First-principles data

[DFT (PBEsol)] Ta3VO10 (Pm), F dopant on an O site (site 1 of 10), doped with 2.5% fluorine: net spin moment of the cell = 1 μB, largest spin moment on one atom = 0.315 μB